Calculated properties

formula; case; theory; remark; result
C on O's site with added H near the interface of amorphous HfO2 on amorphous InGaZn4O7; 0.2 Å into the amorphous HfO2 from interface 1; HSE; "one site in one model; includes a wider rearrangement of the stack; an unsure charge correction; its depth differs with its charge; the passivant doesn't stay bonded at the defect; not checked against measurements"; reaction energy for defect passivation using H2 molecules as source or sink of atoms, Fermi level at the middle of the amorphous InGaZn4O7 band gap (exothermic negative) -1.15 eV
undercoordinated C site (three Si neighbors, one dangling bond) to which H has been added near the boundary between SiO2 and the polar planes of 4H-SiC (model 4); 0.9 Å deep in 4H-SiC, interface 2, C-face (000-1) 4H-SiC/SiO2; r²SCAN; "one site in one model; a lower structure may be missing; the same calculation in HSE06 missed its lab check"; passivation reaction energy referenced to H2 molecules, with the Fermi level at midgap of 4H-SiC (negative = exothermic) -1.92 eV
O vacancy with added 2 H near the interface of SiO2 on Si(001) (model 2); at a depth of 0.2 Å in amorphous SiO2 from interface 1; HSE; "one site in one model; not checked against measurements"; reaction energy ΔE for passivation with a reservoir of H2 molecules (Fermi level in the middle of the silicon band gap, negative when exothermic) -1.12 eV
B on Si's site with added H near the interface of pseudomorphic Si0.75Ge0.25 on Si(001); 7.6 Å deep in Si0.75Ge0.25, measured from interface 1; HSE; "one site in one model; not checked against measurements"; ΔE_rxn for passivation at EF = (EC + EV)/2 of Si0.75Ge0.25 (molecular H2 reservoir, negative = exothermic) 0.70 eV
near-interface N_O plus H in an a-SiO2/a-InGaZnO4 stack; at a depth of 1.3 Å in amorphous InGaZnO4 from interface 1; HISS; "one site in one model; includes a wider rearrangement of the stack; an unsure charge correction; the passivant doesn't stay bonded at the defect; not checked against measurements"; reaction energy for defect passivation using H2 molecules as source or sink of atoms, Fermi level at the middle of the amorphous InGaZnO4 band gap (exothermic negative) -2.30 eV
Si₂N dangling-bond center near the Si(001)–Si3N4 interface after H addition; at a depth of 3.1 Å in amorphous Si3N4 from interface 1; HSE; "one site in one model; a lower structure may be missing; not checked against measurements"; reaction energy ΔE for passivation with a reservoir of H2 molecules (Fermi level in the middle of the silicon band gap, negative when exothermic) -1.57 eV
Si on Ga's site with added H near the interface of pseudomorphic Al0.25Ga0.75N on GaN(0001); 3.6 Å into the GaN from interface 1, the Ga face, (0001), of GaN against Al0.25Ga0.75N; HISS; "one site in one model; the passivant doesn't stay bonded at the defect; not checked against measurements"; ΔE_rxn for passivation at EF = (EC + EV)/2 of GaN (molecular H2 reservoir, negative = exothermic) 1.19 eV
Si dangling bond (backed by two Si and one Ge) with added H near the interface of nitrided SiO2 on Si0.75Ge0.25(110) strained to Si; 0.7 Å deep in Si0.75Ge0.25, measured from interface 1; HSE; "one site in one model; a lower structure may be missing; this method missed its lab check"; ΔE_rxn for passivation at EF = (EC + EV)/2 of Si0.75Ge0.25 (molecular H2 reservoir, negative = exothermic) -1.16 eV
O vacancy with added H near the interface of orthorhombic Hf0.5Zr0.5O2(100) on amorphous SiO2; 1.8 Å from interface 1, on the orthorhombic Hf0.5Zr0.5O2 side; HSE; "one site in one model; the defect moves or rebonds away from this site; the passivant doesn't stay bonded at the defect; a nearby site is lower; a lower state of another sort isn't counted; includes a wider rearrangement of the stack; its depth differs with its charge; not checked against measurements"; passivation ΔE (exothermic negative) for atom exchange with H2 molecules, Fermi level at mid-gap in orthorhombic Hf0.5Zr0.5O2 0.39 eV
near-interface N–H complex (N on the Si site) in Si4O5N2/Si(001); at a depth of 7.3 Å in the Si from interface 1; HSE; "one site in one model; the passivant doesn't stay bonded at the defect; not checked against measurements"; reaction energy ΔE for passivation with a reservoir of H2 molecules (Fermi level in the middle of the silicon band gap, negative when exothermic) -0.62 eV
O vacancy plus H close to the interface between monoclinic-phase HfO2(001) and amorphous SiO2; d = 0.5 Å from interface 2 into m-HfO2; HSE; "one site in one model; includes a wider rearrangement of the stack; not checked against measurements"; passivation reaction energy (negative if exothermic) exchanging atoms with H2 molecules (Fermi level at mid-gap of monoclinic HfO2) -0.79 eV
O vacancy with added 2 H near the interface of HfO2/SiO2 on Si(001) (model 2); 0.0 Å beneath the top (001) surface of Si in contact with SiO2, interface 1; HISS; "one site in one model; not checked against measurements"; reaction energy ΔE for passivation with a reservoir of H2 molecules (Fermi level in the middle of the silicon band gap, negative when exothermic) -0.40 eV
N dangling bond (backed by two Si) with added H near the interface of Si3N4 on the polar faces of Al0.25Ga0.75N; Al0.25Ga0.75N(000-1)/a-Si3N4, N face, interface 2, distance 3.4 Å into a-Si3N4; HISS; "one site in one model; a lower structure may be missing; not checked against measurements"; ΔE_rxn for passivation at EF = (EC + EV)/2 of Al0.25Ga0.75N (molecular H2 reservoir, negative = exothermic) -2.25 eV
V_O–H complex near the Al2O3/4H-SiC(0001) interface; d = 0.8 Å into a-Al2O3 from interface 1, 4H-SiC(0001) Si face / a-Al2O3; r²SCAN; "one site in one model; includes a wider rearrangement of the stack; not checked against measurements"; passivation reaction energy referenced to H2 molecules, with the Fermi level at midgap of 4H-SiC (negative = exothermic) -0.92 eV